First-principles data

[r2SCAN+rVV10] low-k organosilicate glass (SiCOH) with a 2:3 CH3:Si ratio (Si27C18O45H54 supercell), reaction Si-O + HF → Si-F + H-O of one molecule with one Si-O bond, transition structure for one 1.63 Å bond taken as typical, between an attacked Si with 3 O and 1 C nearest neighbours and a leaving O with 2 Si at 145° to the bond (remark: the glass is a bond-switching model): imaginary wavenumber with the rest of the glass held still = 161 cm-1, distance from the attacked Si to the leaving O = 1.83 Å, distance from the attacked Si to the molecule's F = 1.97 Å, distance from the molecule's F to the transferred H = 1.36 Å, distance from the leaving O to the transferred H = 1.06 Å
[r2SCAN+rVV10] a-SiCN:H with 39 at.% H (modeled as Si36N22C28H54), reaction Si-CH3 + H2O → Si-OH + CH4 of one molecule with one Si-CH3 bond, one representative 1.87 Å Si–C bond, first shell of attacked Si: 2 N + 2 C, of leaving C: 3 H + 1 Si at 110°, 111° and 113° from the bond, values at the reaction saddle point (remark: the glass is a bond-switching model): imaginary wavenumber with the rest of the glass held still = 963 cm-1, distance from the attacked Si to the leaving C = 2.28 Å, distance from the attacked Si to the molecule's O = 2.01 Å, distance from the molecule's O to the transferred H = 1.29 Å, distance from the leaving C to the transferred H = 1.30 Å
[r2SCAN+rVV10] organosilicate glass (SiCOH) with one methyl group to each Si (modelled as Si22C22O33H66), reaction Si-CH3 + HF → Si-F + CH4 of one molecule with one Si-CH3 bond, at one 1.85 Å bond picked for a low product, with the attacked Si bonded to 3 O and 1 C, and the leaving C to 3 H and 1 Si at angles of 110°, 110° and 113° to the bond, at the transition state (remark: the glass is a bond-switching model): imaginary wavenumber with the rest of the glass held still = 600 cm-1, distance from the attacked Si to the leaving C = 2.10 Å, distance from the attacked Si to the molecule's F = 2.01 Å, distance from the molecule's F to the transferred H = 1.27 Å, distance from the leaving C to the transferred H = 1.27 Å
[r2SCAN+rVV10] hydrogenated amorphous SiC with 42 atomic percent hydrogen (simulated as Si40C44H60), reaction Si-CH3 + NH3 → Si-NH2 + CH4 of one molecule with one Si-CH3 bond, at one 1.86 Å bond picked for a low product, with the attacked Si bonded to 4 C, and the leaving C to 3 H and 1 Si at angles of 107°, 113° and 114° to the bond, at the transition state (remark: the glass is a bond-switching model): imaginary wavenumber with the rest of the glass held still = 366 cm-1, distance from the attacked Si to the leaving C = 2.84 Å, distance from the attacked Si to the molecule's N = 1.90 Å, distance from the molecule's N to the transferred H = 1.06 Å, distance from the leaving C to the transferred H = 1.68 Å